First-principles data

a reconstruction of the F-bearing fluorinated (10-10) face of hexagonal wurtzite ZnO, after HF adsorption (6.0 molecules nm⁻²) (1.34 nm² cell) was studied in r²SCAN+rVV10 (remark: a rebuilt layer, which a real surface needn't reach), where its average Bader charge of added F bonded to 3 Zn, at least one of which lies more than 0.6 Å above it equals -0.79 e and its average F-Zn bond length for added F bonded to 3 Zn (at least one of them more than 0.6 Å above the F) equals 2.110 Å.
ruthenium (0001) surface, bare before adsorption, with 11.9 × 10¹⁴ S atoms/cm² adsorbed (0.76 nm² cell) was studied in r²SCAN+rVV10 (remark: a rebuilt layer, which a real surface needn't reach), where its average Bader charge on added S atoms coordinated to 3 Ru equals -0.39 e and its average S–Ru bond length of added S bonded to 3 Ru equals 2.294 Å.
Within r²SCAN+rVV10, F-substituted α-quartz SiO₂(0001) (3.5 O nm⁻² removed from the clean siloxane surface, 2 F added per O removed) (1.44 nm² cell) (remark: a rebuilt layer, which a real surface needn't reach) is found to have an average Bader charge on added F atoms coordinated to 1 Si of -0.86 e and an average F–Si bond length of added F bonded to 1 Si of 1.567 Å.
the initially bare rutile TiO₂(110) surface at HBr coverage of 3.5 nm⁻² (1.15 nm² cell) was studied in r²SCAN+rVV10 (remark: sensitive to the slab's thickness), where its average Bader charge on added Br atoms coordinated to 1 Ti equals -0.53 e and its average Br–Ti bond length of added Br bonded to 1 Ti equals 2.456 Å.
a rearranged form of bare β-Si3N4(0001), after replacing 2 N by 3 O at 2.7 places per nm² (1.50 nm² cell) was studied in r²SCAN+rVV10 (remark: a rebuilt layer, which a real surface needn't reach), where its average Bader charge on added O atoms coordinated to 2 Si equals -1.67 e and its average O–Si bond length of added O bonded to 2 Si equals 1.649 Å.
the initially bare GaN(10-10) surface at HF coverage of 4.1 nm⁻² (0.99 nm² cell) was studied in r²SCAN+rVV10, where its average Bader charge on added H atoms coordinated to 1 N equals 0.43 e and its average H–N bond length of added H bonded to 1 N equals 1.025 Å.
Within r²SCAN+rVV10, platinum (111) surface, bare before adsorption, with 11.2 × 10¹⁴ Cl atoms/cm² adsorbed (0.80 nm² cell) (remark: a rebuilt layer, which a real surface needn't reach; r2SCAN+rVV10's magnetism here may be an artefact) is found to have an average Bader charge on added Cl atoms coordinated to 2 Pt of -0.25 e and an average Cl–Pt bond length of added Cl bonded to 2 Pt of 2.352 Å.
Within r²SCAN+rVV10, aluminum (110) surface, bare before adsorption, with 6.7 × 10¹⁴ N atoms/cm² adsorbed (0.90 nm² cell) (remark: a rebuilt layer, which a real surface needn't reach) is found to have an average Bader charge of added N bonded to 4 Al, at least one of which lies more than 0.6 Å above it of -2.53 e and an average N-Al bond length for added N bonded to 4 Al (at least one of them more than 0.6 Å above the N) of 1.884 Å.
Within r²SCAN+rVV10, an otherwise bare amorphous HfO₂ slab carrying 15.1 adsorbed HF per nm² (1.20 nm² cell) (remark: a rebuilt layer, which a real surface needn't reach; one patch of a glass that a learned potential made) is found to have an average Bader charge on added F atoms coordinated to 1 Hf of -0.75 e and an average F–Hf bond length of added F bonded to 1 Hf of 1.999 Å.
the HCl/α-Al₂O₃(0001) adsorption system (5.1 molecules nm⁻², initially clean surface) (1.37 nm² cell) was studied in r²SCAN+rVV10, where its average Bader charge on added Cl atoms coordinated to 1 Al equals -0.82 e and its average Cl–Al bond length of added Cl bonded to 1 Al equals 2.092 Å.
Within r²SCAN+rVV10, the fluorinated (111) facet of bixbyite-structured In₂O₃ carrying 3.4 bridging fluorine atoms per square nanometer, after taking up 3.4 HF per square nanometer (1.78 nm² cell) (remark: a rebuilt layer, which a real surface needn't reach) is found to have an average Bader charge on added H atoms coordinated to 1 O of 0.63 e and an average H–O bond length of added H bonded to 1 O of 0.980 Å.
Within r²SCAN+rVV10, a rearranged form of hydroxylated hexagonal La2O3(0001), with OH, after adsorbing 0.8 HCl per nm² (1.20 nm² cell) is found to have an average Bader charge on added H atoms coordinated to 1 O of 0.57 e and an average H–O bond length of added H bonded to 1 O of 0.968 Å.
AlN(10-10), with one F on each top Al and one H on each top N, after adsorbing 6.5 HF per nm² (0.93 nm² cell) was studied in r²SCAN+rVV10 (remark: a rebuilt layer, which a real surface needn't reach), where its average Bader charge on added F atoms coordinated to 2 Al equals -0.92 e and its average F–Al bond length of added F bonded to 2 Al equals 1.821 Å.
Within r²SCAN+rVV10, Si₀.₅Ge₀.₅(100)(2×1) with one Cl per dimer atom, after Cl-to-F exchange of 6.5 Cl/nm² (1.23 nm² cell) (remark: a rebuilt layer, which a real surface needn't reach; one random arrangement of the alloy) is found to have an average Bader charge on added F atoms coordinated to 1 Si of -0.88 e and an average F–Si bond length of added F bonded to 1 Si of 1.601 Å.
Within r²SCAN+rVV10, the reconstructed clean β-Ga₂O₃(010) surface after adsorption of 2.9 HBr molecules per nm² (1.37 nm² cell) is found to have an average Bader charge on added H atoms coordinated to 1 O of 0.62 e and an average H–O bond length of added H bonded to 1 O of 0.964 Å.
initially bare Rh(111), after adsorbing 16.1 H per nm² (0.75 nm² cell) was studied in r²SCAN+rVV10 (remark: r2SCAN+rVV10's magnetism here may be an artefact), where its mean Bader charge on adsorbed H coordinated to 3 Rh at the fcc site equals -0.15 e and its mean H–Rh bond distance for H adsorbed in an fcc hollow and coordinated to 3 Rh equals 1.827 Å.